Calculated properties

Q: What does PET-OMAD-S (machine-learned potential) give for MgCdTe2 (P4/mmm) (-1.5% uniaxial strain along [001])?
A: The volume is 26 Å³/atom.

Task: estimate the DFT (r2SCAN) result for ReMnPt4Ga2 (R-3m) (at 1.5 GPa).
Answer: density of states within about 0.2 eV of the Fermi level 0.457 states/eV per atom and spin polarisation near the Fermi level 4.40 %

Task: estimate the GFN1-xTB (tight binding) result for NbMoS3Se (P3m1) (+1.2% biaxial strain in the (10-10) plane).
Answer: density of states within about 0.2 eV of the Fermi level 0.784 states/eV per atom, energy relative to the unstrained cell 1.750 meV/atom and mean in-plane stress, positive in tension 1.289 GPa

Task: estimate the MACE-MPA-0 (machine-learned potential) result for CaCd2 (#191).
Answer: volume 27 Å³/atom

Task: estimate the CHGNet 0.3.0 (machine-learned potential) result for In2O (#224).
Answer: bulk modulus 45 GPa

Q: What does DFT-PBE give for Na3AsSe4 (#114)?
A: The hole mass (harmonic mean over directions) is 0.809 m_e.

Q: What does DFT-PBEsol give for SnSi2 (#156)?
A: The shear modulus (Hill average) is 41.46 GPa, the Young's modulus (Hill average) is 103.5 GPa, the elastic constant C11 is 125.9 GPa, the elastic constant C12 is 41.38 GPa, the elastic constant C13 is 34.57 GPa and the elastic constant C33 is 144.9 GPa.

Measurements on ZnO (P63mc) find a band gap of 3.3 eV (298 K).
Q: What does GW (G0W0 from PBE) give for wurtzite ZnO (P63mc)?
A: The calculated smallest direct gap is 2.015 eV.

Q: What does SevenNet-l3i5 (machine-learned potential) give for Pb2TiNbO6 (#123)?
A: The shear modulus (Hill average) is 70.35 GPa, the Young's modulus (Hill average) is 184.2 GPa, the elastic constant C11 is 285.8 GPa, the elastic constant C12 is 98.41 GPa, the elastic constant C13 is 101.0 GPa and the elastic constant C33 is 278.4 GPa.

Task: estimate the DFT-PBE result for TlAlH4 (#140).
Answer: energy of formation 0.1 eV/atom

Task: estimate the DFT-PBE result for ordered Sn0.25Si0.75O2 (#5) (external pressure of 10 GPa).
Answer: hole mass (harmonic mean over directions) 2.181 m_e

Q: What does PET-OMat-S (machine-learned potential) give for HfNiSi2 (#31) ((001) biaxial strain, ε = +0.75%)?
A: The energy relative to the unstrained cell is 1.204 meV/atom and the mean in-plane stress, positive in tension is 1.761 GPa.

Q: What does HSE06@PBE give for BaSrZrSnO6 (#216)?
A: The calculated band gap is 6.1 eV.

Q: What does HSE06@PBE give for BaMgTe2O7 (#40) (-1.5% [100] uniaxial strain)?
A: The calculated band gap is 3.8 eV.

In the lab, Mo (Im-3m) shows a shear modulus of 125.6 GPa (bcc, polycrystal, 298 K), a Young's modulus of 343 GPa (298 K, wire), a C11 of 460 GPa (bcc) and a C12 of 172 GPa (cubic, single crystal, 298 K, adiabatic).
Task: estimate the DFT-PBE result for body-centered cubic Mo.
Answer: density of states within about 0.2 eV of the Fermi level 0.624 states/eV per atom, mean Fermi velocity 7.857 10⁵ m/s, shear modulus (Hill average) 119.6 GPa, Young's modulus (Hill average) 311.4 GPa, elastic constant C11 466.0 GPa and elastic constant C12 159.8 GPa

Q: What does DFT-PBEsol give for GeSc2Se2Te2 (#119) ((001) biaxial strain, ε = +1.5%)?
A: The calculated smallest direct gap is 0.272 eV.